Simulation summary

| Formula | Method | Result |
|---|---|---|
| SrGeTeO₆ (0001) [P312] on top of MoSe₂ (0001) [P6₃/mmc] | r2SCAN+rVV10 | work per unit area to separate the interface into two free surfaces 0.311 J/m²; shortest distance across the interface 3.13 Å; interface dipole potential step ΔV -0.452 eV |
| MoO₃ (100) [Pnma] on top of Bi₂In₄S₉ (001) [P2₁/m] | r2SCAN+rVV10 | work per unit area to separate the interface into two free surfaces 0.300 J/m²; shortest distance across the interface 2.42 Å; interface dipole potential step ΔV 0.410 eV |
| Al (111) [Fm-3m] on top of Pd (111) [Fm-3m] | r2SCAN+rVV10 | work per unit area to separate the interface into two free surfaces 5.15 J/m²; shortest distance across the interface 2.51 Å; contact potential -1.28 eV |
| Sb₂Se₃ (101) [Pnma] on top of CeO₂ (110) [Fm-3m] | r2SCAN+rVV10 | work per unit area to separate the interface into two free surfaces 0.326 J/m²; shortest distance across the interface 2.94 Å; interface dipole potential step ΔV 0.316 eV |